Computed values

Q: What does RPBE+D4 give for the coincidence interface of Ru(0001) with two sheets of graphene (13 surface cells on 16 of graphene, rotated 13.9°, with graphene strained by -1% and -1%) (remark: not checked against measurements; an idealized interface; a lower structure may exist; its dispersion energy is unsure)?
A: The work of cleaving inside the Ru, leaving its interfacial layer attached is 6.88 J/m².